DFT results

With GGA-PBEsol, we obtain for randomly distributed Ga_Si substitutional defects in TiSi₂ (space group Fddd, no. 70) (concentration 4% on the silicon sublattice, 2.9 per 100 sites overall) a smallest nearest-neighbour separation between gallium atoms of 2.58 Å, a closest Ga···Ti contact of 2.57 Å, a closest Ga···Si contact of 2.53 Å, a smallest nearest-neighbour separation between titanium atoms of 3.10 Å, a closest Ti···Si contact of 2.50 Å and a smallest nearest-neighbour separation between silicon atoms of 2.49 Å.